## Ta2Ga3(100) surface (P4/m), 15.8 Å slab
GGA-PBEsol results
mean nearest-neighbour (NN) spacing: 2.649 Å
height difference between the highest and lowest nuclei in the film: 14.39 Å
min. internuclear distance: 2.587 Å

## HfSnS4 (P21)
GGA-PBEsol results
a-axis lattice constant: 6.266 Å
b-axis lattice constant: 6.056 Å
length of lattice vector c: 6.755 Å

## HfTaSe4 (P2/m)
PBE+D3(BJ) results
a-axis lattice constant: 6.076 Å
b-axis lattice constant: 3.560 Å
length of lattice vector c: 6.194 Å
mass density: 8.369 g/cm3
mean nearest-neighbour (NN) spacing: 2.613 Å
conventional-cell β: 90.06 °

## Zr2TaC3 (I4/mmm), (001) surface, 20.6 Å film
GGA-PBE results
vacuum work function: 3.45 eV

## Li3LaCSe (P3m1)
GGA-PBE results
lowest optical phonon frequency at Γ (imaginary shown as negative): 85.61 cm-1

## Cd3ZnSe4 (P-43m)
GGA-PBEsol results
calculated largest spacing between adjacent energy levels near the Fermi level: 0.593 eV
calculated HOMO-LUMO gap: 0.593 eV

## GaAlN2(110) surface (P4/mmm), 18.6 Å slab
PBE0@PBE results
calculated minimum vertical band gap: 3.319 eV

## Ga3Al2As3Sb2 (R3m)
PET-OMat-S (machine-learned potential) results
elastic stiffness c44: 29.40 GPa

## CaCl2-type GeO2 (Pnnm), N substituting for O, under -1% of biaxial strain in the (100) plane, 1 in 16
SCAN results
remark: doubtful: it includes the strain energy of another functional's geometry
ΔE_sub: 4.34 eV

## wurtzite ZnS(11-20) surface (P63mc), 3.8 Å slab
vdW-DF2 results
calculated band gap: 3.08 eV
experiment: bulk ZnS (2H, P63mc): band gap = 3.91 eV (2 K, gap at Gamma)

## SnGeSb4Se8, nanosheet
GGA-PBEsol results
E_vac − E_VBM: 5.14 eV

## fct PtFe(110) surface, 5.7 Å slab
MEAM (force field) results
γ_surf: 2.76 J/m²

## Fe2Co(010) surface (Fmmm), 7.9 Å slab
AM05 results
vacuum work function: 4.63 eV

## ZnTe, (10-10)-cut slab, roughly 11 angstroms thick
GGA-PBE results
electron affinity (EA): 3.65 eV

## Mg3Hg2S2Te3 (Cm)
r2SCAN meta-GGA results
remark: doubtful: it includes the strain energy of another functional's geometry
enthalpy of formation: -0.79 eV per atom

## CsKBr2, (11-20)-cut slab, roughly 7 angstroms thick
PBE0@PBE results
calculated minimum vertical band gap: 5.719 eV